DFT results

hybrid DFT (HSE06) predicts that the (110) surface plane of orthorhombic KRb₂OCl (space group Cmcm, orthorhombic) (7.9 Å film) has a calculated VBM–CBM gap of 1.7 eV. HISS predicts that the (001) surface plane of monoclinic In₃Au₆Sb₂ (space group P2₁/c, monoclinic) (9.8 Å film) has a calculated VBM–CBM gap of 0.0 eV. DFT (r2SCAN) predicts that tetragonal Sn₈NiMn₃ (space group P422, tetragonal) (remark: not the ground state) has a calculated VBM–CBM gap of 0.0 eV. DFT (r2SCAN) gives the (110) surface of WRh8 (space group I4/mmm) (11.4 Å film) a calculated VBM–CBM gap of 0.0 eV. hybrid DFT (HSE06) predicts that orthorhombic AlIrMo (space group Imma, orthorhombic) has a calculated VBM–CBM gap of 0.0 eV. DFT (PBEsol) gives the (10-10) surface of La3Pt2CuIn3 (space group P-62m) (6.7 Å film) a calculated VBM–CBM gap of 0.0 eV. r2SCAN+SOC gives the (001) surface plane of monoclinic Al₂Pt₈Rh (space group C2/m, monoclinic) (5.9 Å film) a calculated VBM–CBM gap of 0.0 eV. hybrid DFT (HSE06) gives trigonal ZrAl₂PbO₆ (space group P-3m1, trigonal) a calculated VBM–CBM gap of 1.9 eV. hybrid DFT (HSE06) gives tetragonal Co₂LaSrO₅ (space group P4/mmm, tetragonal) a calculated VBM–CBM gap of 0.0 eV. HISS gives the (100) surface plane of tetragonal Zn₂PtTi₅ (space group I4/mmm, tetragonal) (3.8 Å film) a calculated VBM–CBM gap of 0.0 eV. rev-vdW-DF2 gives hexagonal GaNi₆Mn (space group P-6m2, hexagonal) a calculated VBM–CBM gap of 0.0 eV. HSEsol predicts that monoclinic WMoZrO₈ (space group Cm, monoclinic) has a calculated VBM–CBM gap of 4.1 eV. hybrid DFT (HSE06) gives the (100) surface plane of monoclinic AgPd₈Fe₂ (space group C2/m, monoclinic) (19.8 Å film) a calculated VBM–CBM gap of 0.0 eV. MS1 gives the (10-10) surface plane of trigonal RuNb₂ (space group P-3m1, trigonal) (15.6 Å film) a calculated VBM–CBM gap of 0.0 eV. DFT (PBEsol) gives the (111) surface plane of cubic WFr₂Br₆ (space group Fm-3m, cubic) (6.2 Å film) a calculated VBM–CBM gap of 0.0 eV. DFT (r2SCAN) predicts that trigonal InCaNaF₆ (space group P3, trigonal) has a calculated VBM–CBM gap of 5.3 eV.